First-principles data

Crystal; Symmetry; System; Functional; Remark; Result
clean molybdenum (110) surface; -; "reaction Mo(CO)6 → Mo(CO)6* (between the inhibitors) at a full inhibitor layer of C6H6 (bound by C6H6 → C6H5* + ½ H2; 2.6 per nm²), surface cell area 1.54 nm²"; r2SCAN+rVV10; "not checked against measurements; the inhibitors move aside, over an unknown barrier; the top may be a constrained point on the way into the layer"; "ΔETS (vs. separated reactants) 0.28 eV; activation energy Ea referenced to the adsorbed state 0.84 eV"
cubic BN; F-43m; V_N, +1 charge state, excluding phonon scattering by free carriers; PBEsol (partly with r2SCAN force constants) + T-matrix and Boltzmann transport; "the same calculation in r2SCAN missed its lab check on dopants that give free carriers; the defect's scattering is probably a little low; from a small supercell, whose images affect the defect strongly; a lower structure may have been missed; this charge state may not be the stable one"; "defect concentration for a 10% reduction in lattice thermal conductivity at 300 K 6e+18 per cm³; defect concentration for a 50% reduction in lattice thermal conductivity at 300 K 9e+19 per cm³"